Calculated properties

Q: What does PBEsol give for trigonal Cd2HgSTe2 (P3m1, #156)?
A: The arithmetic mean of the Voigt and Reuss shear moduli is 14.21 GPa, the Young's modulus (Voigt–Reuss–Hill average) is 38.65 GPa, the C11 is 68.75 GPa, the C12 is 36.27 GPa, the C13 is 32.11 GPa and the C33 is 75.78 GPa.

Task: estimate the PBE result for tetragonal PbTiO2Se (P4/mmm, #123) (remark: doubtful).
Answer: arithmetic mean of the Voigt and Reuss shear moduli 54.71 GPa, Young's modulus (Voigt–Reuss–Hill average) 139.7 GPa, C11 243.3 GPa, C12 139.6 GPa, C13 28.24 GPa and C33 142.1 GPa

Q: What does SevenNet-0 (machine-learned potential) give for trigonal Ge6Si5C (P3m1, #156)?
A: The arithmetic mean of the Voigt and Reuss shear moduli is 31.85 GPa, the Young's modulus (Voigt–Reuss–Hill average) is 83.10 GPa, the C11 is 102.2 GPa, the C12 is 49.04 GPa, the C13 is 49.64 GPa and the C33 is 144.3 GPa.

Task: estimate the PBEsol result for NaNbO3 (R3c).
Answer: arithmetic mean of the Voigt and Reuss shear moduli 53.91 GPa, Young's modulus (Voigt–Reuss–Hill average) 140.3 GPa, C11 214.0 GPa, C12 77.01 GPa, C13 69.54 GPa and C33 200.9 GPa

Task: estimate the MACE-MPA-0 (machine-learned potential) result for cubic perovskite BaNbO3 (Pm-3m, #221).
Answer: arithmetic mean of the Voigt and Reuss shear moduli 71.47 GPa, Young's modulus (Voigt–Reuss–Hill average) 186.1 GPa, C11 287.0 GPa, C12 90.88 GPa, C44 57.71 GPa and Poisson's ratio from the Hill-averaged bulk and shear moduli 0.302

Task: estimate the MACE-MPA-0 (machine-learned potential) result for Cs2Mg3N2Se (P6/mmm).
Answer: arithmetic mean of the Voigt and Reuss shear moduli 4.24 GPa, Young's modulus (Voigt–Reuss–Hill average) 11.99 GPa, C11 52.02 GPa, C12 49.79 GPa, C13 -0.41 GPa and C33 32.00 GPa

Q: What does PET-MAD-S 1.6 (machine-learned potential) give for tetragonal Na2ClF (P4/mmm, #123)?
A: The arithmetic mean of the Voigt and Reuss shear moduli is 19.36 GPa, the Young's modulus (Voigt–Reuss–Hill average) is 48.82 GPa, the C11 is 61.44 GPa, the C12 is 26.85 GPa, the C13 is 13.25 GPa and the C33 is 76.50 GPa.

Task: estimate the PBE+D3 result for rhombohedral ordered InTe0.5Se0.5 (R3m, #160).
Answer: arithmetic mean of the Voigt and Reuss shear moduli 12.82 GPa, Young's modulus (Voigt–Reuss–Hill average) 32.55 GPa, C11 55.61 GPa, C12 17.34 GPa, C13 12.35 GPa and C33 28.71 GPa